First-principles data

optB88-vdW//rev-vdW-DF2 run on C2H2* → 2 CH* on Al-terminated NiAl(100) (remark: the same calculation in rev-vdW-DF2 missed its lab check) finished: activation energy from the adsorbed reactant = 1.91 eV, transition-state level on the energy profile, with the gas-phase reactant as zero = -1.24 eV
optB88-vdW//rev-vdW-DF2 run on RhH(PF3)4* → RhH(PF3)3* + PF3* on Rh(111) precovered with 7.6 H atoms/nm², 1.57 nm² cell (remark: the same calculation in rev-vdW-DF2 missed its lab check on clean surfaces' barriers) finished: activation energy from the adsorbed reactant = 0.00 eV, transition-state level on the energy profile, with the gas-phase reactant as zero = -1.55 eV
r2SCAN+rVV10//rev-vdW-DF2 run on reaction Mo(CH2CHCH2)Cp(CO)2* → Mo(CH2CHCH2)Cp(CO)* + CO* on Mo(321) precovered with 6.6 CO per nm², 1.67 nm² cell (remark: the same calculation in rev-vdW-DF2 missed its lab check on clean surfaces' barriers; an adsorbate's ring lies on the surface, and has nearly left its metal; the saddle has no imaginary mode on a rigid slab; the saddle is mainly another motion than the bond's breaking) finished: activation energy from the adsorbed reactant = 0.11 eV
rev-vdW-DF2 run on the reaction NiCp(NO)* → Ni(NO)* + (Cp)* on Ni-terminated δ-Ni2Si(100) (axes b < a < c) precovered with 5.7 CH3 per nm², 1.05 nm² cell (remark: this method missed its lab check on clean surfaces' barriers; the layer rearranges into a higher form than its reference, and a lower one may exist) finished: activation energy from the adsorbed reactant = 1.51 eV, transition-state level on the energy profile, with the gas-phase reactant as zero = 0.05 eV
r2SCAN+rVV10//rev-vdW-DF2 run on surface reaction CH3C(C)NH2_ads → CH3C(C)NH_ads + H_ads on single-crystal Pt(111) (remark: the same calculation in rev-vdW-DF2 missed its lab check) finished: activation energy from the adsorbed reactant = 1.08 eV
RPBE//rev-vdW-DF2 run on the reaction CH3CH(CH3)NC(CH)NCH(CH3)CH3* → CH3CH(CH3)NC(C)NCH(CH3)CH3* + H* on Co/Si-terminated CoSi2(110) finished: activation energy from the adsorbed reactant = 0.43 eV
optB88-vdW//rev-vdW-DF2 run on dissociation of adsorbed AlH(CH3)2 into adsorbed Al(CH3)2 and adsorbed H on the Al-terminated (100) surface of RuAl precovered with 2.5 ethylcyclopentadienyl (EtCp) per nm², 1.61 nm² cell (remark: the same calculation in rev-vdW-DF2 missed its lab check on clean surfaces' barriers; the layer rearranges into a higher form than its reference, and a lower one may exist; the search may have missed a lower arrangement of the layer) finished: activation energy from the adsorbed reactant = 1.47 eV, transition-state level on the energy profile, with the gas-phase reactant as zero = 0.22 eV
r2SCAN+rVV10//rev-vdW-DF2 run on Cu(hfac)(cod)* → Cu(cyclo[CH2CH2CHCHCH2CHCHCH])(hfac)* + H* on θ-CuAl2(001), Al-terminated, + 3.8 C2H5/nm², 1.83 nm² cell, cod: 1,5-cyclooctadiene, hfac: hexafluoroacetylacetonate (remark: the same calculation in rev-vdW-DF2 missed its lab check on clean surfaces' barriers; the layer rearranges into a higher form than its reference, and a lower one may exist; an adsorbed state may be short-lived; it may split as it lands; the surface itself rearranges) finished: activation energy from the adsorbed reactant = 1.80 eV
r2SCAN+rVV10//rev-vdW-DF2 run on the reaction Ta(cyclo[CCHCHCHCH])(Cp)* → Ta(Cp)* + cyclo[CCHCHCHCH]* on N-terminated ε-TaN(10-11) (remark: the same calculation in rev-vdW-DF2 missed its lab check; an adsorbate's ring lies on the surface, and has nearly left its metal; a much lower path may exist) finished: activation energy from the adsorbed reactant = 1.82 eV
rev-vdW-DF2 run on the reaction SiH2I2* → SiH2I* + I* on Si-terminated tetragonal WSi2(112) precovered with 4.8 CH3 per nm², 1.24 nm² cell (remark: this method missed its lab check on clean surfaces' barriers; the barrier may be too high, as the path starts above the reactants' lowest state; the surface itself rearranges; the layer rearranges into a higher form than its reference, and a lower one may exist) finished: activation energy from the adsorbed reactant = 1.25 eV, transition-state level on the energy profile, with the gas-phase reactant as zero = 0.92 eV
optB88-vdW//rev-vdW-DF2 run on reaction Al(N(CH3)2)I* → AlI* + N(CH3)2* on Al/Cu-terminated η2-CuAl(001) (axes b < c < a) (remark: the same calculation in rev-vdW-DF2 missed its lab check; a lower path, on which other bonds change too, may exist) finished: activation energy from the adsorbed reactant = 1.16 eV
RPBE//rev-vdW-DF2 run on HN(CH3)2* → N(CH3)2* + H* on the Ni/Si-terminated NiSi(010) surface (lattice parameters b < a < c) finished: activation energy from the adsorbed reactant = 0.69 eV, transition-state level on the energy profile, with the gas-phase reactant as zero = 0.14 eV
rev-vdW-DF2 run on the reaction Ru(CH2CHCHCH2)(CO)3* → Ru(CH2CHCHCH)(CO)3* + H* on Ru(0001) precovered with 7.5 CO per nm², 1.59 nm² cell (remark: this method missed its lab check on clean surfaces' barriers) finished: activation energy from the adsorbed reactant = 0.88 eV, transition-state level on the energy profile, with the gas-phase reactant as zero = -2.27 eV
optB88-vdW//rev-vdW-DF2 run on the reaction CH3NC(CH3)NCH2O* → CH3NC(CH3)NCH2* + O* on Cu(111) (remark: the same calculation in rev-vdW-DF2 missed its lab check) finished: activation energy from the adsorbed reactant = 0.94 eV
rev-vdW-DF2 run on Al(N(CH3)2)F* → Al(N(CH3)2)* + F* on the Al-terminated D0_23-ZrAl3(110) surface (remark: this method missed its lab check) finished: activation energy from the adsorbed reactant = 0.71 eV
r2SCAN+rVV10//rev-vdW-DF2 run on reaction RuCl2(CO)3* → RuCl2(CO)2* + CO* on Ru/Si-terminated CsCl-type RuSi(110) precovered with 16.5 Ru per nm², 0.97 nm² cell (remark: the same calculation in rev-vdW-DF2 missed its lab check on clean surfaces' barriers; the program warned about an electronic state; an adsorbed state may be short-lived; it may split as it lands; the surface itself rearranges) finished: activation energy from the adsorbed reactant = 0.34 eV
r2SCAN+rVV10//rev-vdW-DF2 run on reaction Pt(CH3)3(Cp)* → Pt(cyclo[CCHCHCHCH])(CH3)3* + H* on Si-terminated PtSi(011) (axes b < a < c) precovered with 3.8 CH3 per nm², 1.58 nm² cell (remark: the same calculation in rev-vdW-DF2 missed its lab check on clean surfaces' barriers) finished: activation energy from the adsorbed reactant = 1.26 eV, transition-state level on the energy profile, with the gas-phase reactant as zero = -0.67 eV
rev-vdW-DF2 run on CH3CH2OH* → CH2CH2OH* + H* on Ir(111) already carrying 2.9 × 10¹⁴ CH2CHCH2/cm², 1.03 nm² cell (remark: this method missed its lab check on clean surfaces' barriers) finished: activation energy from the adsorbed reactant = 0.84 eV, reverse reaction barrier with respect to separately adsorbed products = 0.94 eV
optB88-vdW//rev-vdW-DF2 run on the reaction Ti(CH3NCH2)(N(CH3)2)Cl2* → Ti(N(CH3)2)Cl2* + CH3NCH2* on Si/Ti-terminated Ti5Si3(0001) (remark: the same calculation in rev-vdW-DF2 missed its lab check; the program warned about an electronic state) finished: activation energy from the adsorbed reactant = 0.10 eV
optB88-vdW//rev-vdW-DF2 run on reaction HfCp(NH)* → Hf(Cp)* + NH* on Hf/N-terminated HfN(100) (remark: the same calculation in rev-vdW-DF2 missed its lab check) finished: activation energy from the adsorbed reactant = 2.36 eV
r2SCAN+rVV10//rev-vdW-DF2 run on H2(ads) → 2 H(ads) on Al/Co-terminated CoAl(110), CH3 precoverage 7.7 nm⁻², 0.91 nm² cell (remark: the same calculation in rev-vdW-DF2 missed its lab check on clean surfaces' barriers; it may split as it lands; the slab's lower magnetic state isn't used) finished: activation energy from the adsorbed reactant = 1.14 eV
rev-vdW-DF2 run on Br loss from SiBrCH3* to give SiCH3* and Br* on the Si-terminated (210) facet of HfSi (axis convention b < c < a) (remark: this method missed its lab check; only an estimate, as no saddle converged; the top lies below the separated reactants or products) finished: activation energy from the adsorbed reactant = 0.08 eV
rev-vdW-DF2 run on reaction Sc(Me-amd)3* → Sc(Me-amd)2* + Me-amd* on Al/Sc-terminated Al3Sc(111) precovered with 2.0 Me-amd per nm², 2.03 nm² cell, Me-amd: N,N'-dimethylacetamidinate (remark: this method missed its lab check on clean surfaces' barriers; the layer rearranges into a higher form than its reference, and a lower one may exist) finished: activation energy from the adsorbed reactant = 1.00 eV
r2SCAN+rVV10//rev-vdW-DF2 run on reaction CO* → C* + O* on Si-terminated ZrSi2(021) (axes c < a < b) (remark: the same calculation in rev-vdW-DF2 missed its lab check) finished: activation energy from the adsorbed reactant = 0.95 eV, transition-state level on the energy profile, with the gas-phase reactant as zero = -0.18 eV
optB88-vdW//rev-vdW-DF2 run on fragmentation of adsorbed MoO2Br2 into adsorbed MoO2Br and one bromine adatom on the Si-terminated (112) face of tetragonal MoSi2 with silicon predeposited at an areal density of 16.9 atoms/nm², 1.24 nm² cell (remark: the same calculation in rev-vdW-DF2 missed its lab check on clean surfaces' barriers; the surface itself rearranges; the layer rearranges into a lower form than its reference; the layer has a lower arrangement that the search missed; counts from the reactant's rearranged layer; the top may be too high, as its layer is in a higher form than the reactant's) finished: activation energy from the adsorbed reactant = 0.06 eV
RPBE//rev-vdW-DF2 run on elementary step SiH3Cl* → SiH3* + Cl* on TaSi2(10-12) (Si termination) with CH3 pre-adsorbed at 7.9 per nm², 1.53 nm² cell (remark: the surface itself rearranges; an adsorbed state may be short-lived; it may split as it lands; the layer has a lower arrangement that the search missed; the barrier may be far too high, as the path may not begin at the reactant's lowest pose; the saddle has no imaginary mode on a rigid slab; further bonds break past the saddle; the reactant is unbound in this method, so this means little) finished: activation energy from the adsorbed reactant = 1.05 eV
rev-vdW-DF2 run on reaction TiI* → Ti* + I* on Al-terminated Al3Ti(110) precovered with 10.7 C per nm², 1.4 nm² cell (remark: this method missed its lab check on clean surfaces' barriers; the surface itself rearranges; the layer has a lower arrangement that the search missed; may include a further rebuilding of the surface) finished: activation energy from the adsorbed reactant = 0.26 eV
RPBE//rev-vdW-DF2 run on surface reaction SiH3N(CH3)2(ad) → SiH2N(CH3)2(ad) + H(ad) on the Si termination of C54-TiSi2(111) in the presence of 13.2 preadsorbed F atoms per nm², 1.36 nm² cell (remark: the surface itself rearranges; the layer rearranges into a lower form than its reference; it may split as it lands; the layer has a lower arrangement that the search missed; the barrier may be too high, as the path starts above the reactants' lowest state; counts from the reactant's rearranged layer; the top may be too high, as its layer is in a higher form than the reactant's; the search may have missed a lower arrangement of the layer; may include a further rebuilding of the surface; the layer is metastable) finished: activation energy from the adsorbed reactant = 1.21 eV
RPBE//rev-vdW-DF2 run on decomposition of CH2C(O)CHCCH* to CH2CCHCCH* + O* on the Al/Ir termination of IrAl(110) in the presence of preadsorbed aluminum (11.7 atoms/nm²), 1.02 nm² cell (remark: the surface itself rearranges) finished: activation energy from the adsorbed reactant = 1.33 eV